As3Ga5InSb3 (P1, No. 1), mercury at the gallium position (Hg_Ga) (site 4 of 5), 1 out of 20
functional: LDA
calculated energy separation between the highest filled and lowest empty states: 0.000 eV

BaHfN4W (P2_1/m, No. 11), (100) surface, 10.8 Å thick
functional: HSE12
electron affinity: 2.9 eV

ordered Ga0.125Al0.875N (Amm2, No. 38), neutral aluminum vacancy (V_Al) (site 1 of 5), 48-atom cell, chemical potentials of the pure elements
functional: PET-OMat-S (machine-learned potential)
formation energy E_f: 7.5 eV

Zr6Al2P (P31m), neutral Zr-on-Al antisite, 54-atom cell
functional: r2SCAN+SOC
electronic DOS in a window of about ±0.4 eV centered on the Fermi energy: 0.826 states/eV per atom

Sr2SnS3 (C2/c), (110) surface, 10.8 Å film
functional: PBEsol+D3(BJ)
remark: doubtful: it includes the strain energy of another functional's geometry
surface energy per unit area: 0.9 J/m2

Fe4ScTa (F-43m, No. 216), hafnium at the tantalum position (Hf_Ta), 1 out of 4
functional: GGA-PBEsol
electronic DOS in a window of about ±0.4 eV centered on the Fermi energy: 0.945 states/eV per atom
spin polarisation in the vicinity of the Fermi level: -6.04 %
largest atomic spin magnetic moment: 1.708 μB

BaCF (C2/m, No. 12), phosphorus at the carbon position (P_C), 1 out of 8
functional: PET-OMat-S+D3(BJ) (machine-learned potential)
substitution energy E_sub: 0.9 eV

InRhBr6 (C2), sheet, 1 layer
functional: sX-LDA
electron affinity: 4.6 eV

CdHg3Se3Te (R3m), neutral Te-on-Cd antisite, 32-atom cell
functional: GGA-PBEsol
remark: doubtful
total spin moment per cell: 0.250 μB
largest atomic spin magnetic moment: 0.081 μB

As3Ca2Pd6 (P31m, No. 157), cadmium at the calcium position (Cd_Ca), 1 out of 6
functional: HSE
electronic DOS in a window of about ±0.4 eV centered on the Fermi energy: 0.221 states/eV per atom

Ag2Pt7 (P-31m, No. 162)
functional: EAM (force field)
polycrystalline shear modulus in the Voigt-Reuss-Hill approximation: 61.97 GPa
Young's modulus (Voigt–Reuss–Hill average): 171.7 GPa
elastic constant C11: 356.1 GPa
elastic constant C12: 216.6 GPa
elastic constant C13: 195.2 GPa
elastic constant C33: 327.9 GPa

SrZnF4 (C2/c), Ba substituting for Sr, 1 in 4
functional: GGA-PBEsol
remark: doubtful
change in cell volume per atom: 3.293 %

BLaPt3 (Pm, No. 6), neutral antisite boron on the platinum sublattice (B_Pt) (12-fold site), 30-atom cell, chemical potentials of the pure elements
functional: PET-OMAD-S (machine-learned potential)
formation energy E_f: 2.4 eV

SrMoO4 (C2/c), Au substituting for Mo, 1 in 4
functional: optB88-vdW
total spin moment per cell: 3 μB
largest atomic spin magnetic moment: 0.585 μB

Fr2I5Tl3 (C2/m, No. 12)
functional: r2SCAN+D3(BJ)-ATM
electron band mass: 0.91 m_e

Pd6TaTe (P4/mmm, No. 123), neutral tellurium vacancy (V_Te), 32 atoms/cell
functional: GGA-PBEsol
electronic DOS in a window of about ±0.4 eV centered on the Fermi energy: 0.485 states/eV per atom

MoNNb (P4/nmm, No. 129), (110) surface, 8.7 Å thick
functional: HSE
WF: 3.9 eV

ordered MnP0.25Sb0.25As0.5 (Cm, No. 8)
functional: GGA-PBEsol
V/N: 14 Å3/atom

MgZn4Se4Te (Cm), (010) surface, 8.2 Å film
functional: mBEEF
remark: doubtful: it includes the strain energy of another functional's geometry
surface energy per unit area: 0.3 J/m2

Sr4Zn2AlSi5 (P-6m2), Hg substituting for Zn, 1 in 6
functional: r²SCAN
remark: doubtful: the cells may differ in a second way, such as a distortion that only some of them made, so their differences needn't come from the stated change
a-axis lattice constant: 4.228 Å
cell length c: 18.74 Å

A15 V3Pd (Pm-3n), Ca substituting for V, 4.17% Ca
functional: r²SCAN
electronic DOS in a window of about ±0.4 eV centered on the Fermi energy: 1.166 states/eV per atom

BaPt4Si4, (100)-cut slab, approximately 13 Å thick, indexed in the ordered unit cell, with Cu on the outermost Pt sites
functional: HSE
electronic DOS in a window of about ±0.2 eV centered on the Fermi energy: 0.170 states/eV per atom

F6HgNaRb (P312, No. 149), neutral fluorine vacancy (V_F), 27 atoms/cell
functional: LDA
remark: doubtful: the average over energy may be far from the value at the Fermi level itself, and can even change the other way
electronic DOS in a window of about ±0.4 eV centered on the Fermi energy: 0.605 states/eV per atom

CuHf2Si4 (Cmcm, No. 63), (001) surface, 3.6 Å thick
functional: HISS
remark: doubtful: it includes the strain energy of another functional's geometry
surface energy per unit area: 1.9 J/m2